compound	symmetry	system	functional	result
orthorhombic Rh5Ti	Cmmm, No. 65	-2% uniaxial deformation along [001]	LDA	DOS within ~0.2 eV of E_F 1.046 states/eV per atom; E(ε) − E(0) 4.968 meV per atom; uniaxial tensile stress (negative in compression) -5.932 GPa
TaPt2SSe5	P3m1	at 1 GPa	HSE06+D3(BJ)	DOS within ~0.2 eV of E_F 0.228 states/eV per atom
tetragonal PtRh2Co	I-4m2, No. 119	-	WC	DOS within ~0.2 eV of E_F 1.437 states/eV per atom; average v_F 2.986 10⁵ m/s; spin polarisation near the Fermi level -18.03 %; max. atomic spin moment m_s 1.848 Bohr magnetons
BaNi2P4	I4/mmm	-	BEEF-vdW	DOS within ~0.2 eV of E_F 0.424 states/eV per atom
Pb3C2Ge	Imm2	-	PBEsol	DOS within ~0.2 eV of E_F 0.167 states/eV per atom; polycrystalline shear modulus in the Voigt-Reuss-Hill approximation 30.99 GPa; Young's modulus E in the Hill approximation 80.71 GPa; isotropic Poisson ratio (VRH) 0.302; isotropic aggregate V_P 3.499 km s⁻¹; transverse wave speed c_T in a polycrystalline solid 1.863 km s⁻¹
tetragonal TaLaAs	P4/nmm, No. 129	fixed LaZrAs cell	r2SCAN	DOS within ~0.2 eV of E_F 1.038 states/eV per atom; directionally averaged bare plasma frequency 3.495 eV; in-plane Drude plasma frequency 3.734 eV; intraband plasma frequency ω_p (E ∥ c) 2.960 eV; direction-averaged ρλ 13.82 10⁻¹⁶ Ω m²; ab-plane ρ × λ 11.76 10⁻¹⁶ Ω m²
tetragonal Mo3V4Ti	P4/mmm, No. 123	-	TM	DOS within ~0.2 eV of E_F 1.312 states/eV per atom
orthorhombic Al2CuIrMo2	F222, No. 22	-	vdW-DF-cx	DOS within ~0.2 eV of E_F 0.446 states/eV per atom